According to r2SCAN + SOC, monoclinic AuAgSe [No. 9] has a valence spin splitting of 37 meV and a conduction spin splitting of 40 meV.

At the r2SCAN meta-GGA level, orthorhombic ZnMgK2P2 [No. 72] shows a volume of 23.6 Å³ per atom.

According to r2SCAN meta-GGA, hexagonal Hf6Si2P [No. 189] has an energy of formation of -0.85 eV per atom.

At the r2SCAN meta-GGA level, RbCe2(PO4)3 [R-3c] shows an energy above hull of 0.0 meV/atom, a cohesive energy of 5.85 eV/atom and a density of 3.53 g/cm³.

According to r2SCAN meta-GGA, orthorhombic Ba2Si2O5(OH)2·H2O [No. 43] has an electron density of states mass of 0.47 m_e, an effective density of conduction states at 300 K of 8.1e+18 per cm³, a distance to the next conduction band of 1.12 eV, a hole mass of 12 m_e, a hole density of states mass of 11 m_e and an effective density of valence states at 300 K of 8.9e+20 per cm³.

According to r2SCAN meta-GGA, orthorhombic In4Co2Zr5 [No. 55] has a plasma frequency of 1.82 eV, a rms Fermi velocity of 2.96 ×10⁵ m/s, a resistivity times mean free path of 48.5 ×10⁻¹⁶ Ω m², a lowest plasma frequency of 0.88 eV, a highest plasma frequency of 2.73 eV and a resistivity times mean free path along best axis of 23.1 ×10⁻¹⁶ Ω m².

According to r2SCAN+U, triclinic Cu3Mn2F12·12H2O [No. 2] has an electron mass (at 7° from [1−10]) of 45 m_e.

At the r2SCAN meta-GGA level, Sc2RhGa3 [P63/mmc] shows a mean interband ε2 from 800 to 2500 nm of 38.

According to r2SCAN+rVV10, trigonal ScHgKBr6 [No. 163] has an energy above hull of 37 meV/atom, a cohesive energy of 3.10 eV/atom, a density of 4.26 g/cm³ and a formation energy with spin-orbit coupling of -1.458 eV/atom.

At the r2SCAN+rVV10 level, Sr4SnTe5 [I4/mmm] shows a field gradient Vzz (Sn) of 1.13 ×10²¹ V/m² and a field gradient's asymmetry (Sn) of 0.00.

According to r2SCAN meta-GGA, rhombohedral Hf3CeN4 [No. 166] has an energy of formation of -1.89 eV per atom.

At the r2SCAN+rVV10 level, monoclinic BiLa3PO [No. 11] shows an elastic constant (C11) of 84.5 GPa, an elastic constant (C12) of 49.6 GPa, an elastic constant (C13) of 26.3 GPa, an elastic constant (C22) of 117 GPa, an elastic constant (C23) of 23.8 GPa and an elastic constant (C33) of 103 GPa.